Computed values

Q: What does r2SCAN with HSE06's shift give for a-Ge21Sn15Te53Se11 (remark: a learned potential made the glass; this method failed a lab check: Tauc gap, between like materials)?
A: The calculated Tauc gap is 0.404 eV.

Q: What does r2SCAN with HSE06's shift give for amorphous Ge21As9Se42Te28 (remark: a learned potential made the glass; this method failed a lab check: Tauc gap, between like materials)?
A: The calculated Tauc gap is 1.13 eV.

Q: What does r2SCAN with HSE06's shift give for amorphous 34.2Nb2O5–65.8SiO2 (mol%) (remark: a learned potential made the glass)?
A: The calculated Tauc gap is 4.56 eV and the refractive index at 633 nm is 1.773.

Q: What does r2SCAN with HSE06's shift give for a-Si35Ge5Se60 (remark: a learned potential made the glass; this method failed a lab check: Tauc gap, between like materials)?
A: The calculated Tauc gap is 2.30 eV.

Task: estimate the r2SCAN with HSE06's shift result for a-As28Sb5Te37Se30 (remark: a learned potential made the glass; this method failed a lab check: Tauc gap, between like materials).
Answer: calculated Tauc gap 0.917 eV

Q: What does r2SCAN with HSE06's shift give for amorphous Si94Zn6 oxide (remark: a learned potential made the glass)?
A: The calculated Tauc gap is 6.80 eV and the refractive index at 633 nm is 1.479.

Q: What does r2SCAN with HSE06's shift give for amorphous 78.8SiO2–17.6BaO–3.6B2O3 (mol%) (remark: a learned potential made the glass)?
A: The calculated Tauc gap is 6.51 eV and the refractive index at 633 nm is 1.534.

Q: What does r2SCAN with HSE06's shift give for amorphous Sb22Si8Te63Se7 (remark: a learned potential made the glass; this method failed a lab check: Tauc gap, between like materials)?
A: The calculated Tauc gap is 0.797 eV.

Q: What does r2SCAN with HSE06's shift give for a-Sb25Ge24Te51 (remark: a learned potential made the glass; this method failed a lab check: Tauc gap, between like materials)?
A: The calculated Tauc gap is 0.482 eV.

Task: estimate the r2SCAN with HSE06's shift result for amorphous Ti59Ge36Hf5 oxide (remark: a learned potential made the glass).
Answer: calculated Tauc gap 4.29 eV and refractive index at 633 nm 2.074

Task: estimate the r2SCAN with HSE06's shift result for amorphous 64.1ZrO2–10.5Bi2O3–17.7TiO2–7.7HfO2 (mol%) (remark: a learned potential made the glass).
Answer: calculated Tauc gap 4.11 eV and refractive index at 633 nm 2.254

Q: What does r2SCAN with HSE06's shift give for amorphous 48.5HfO2–21.2Ta2O5–30.3SiO2 (mol%) (remark: a learned potential made the glass)?
A: The calculated Tauc gap is 4.98 eV and the refractive index at 633 nm is 1.977.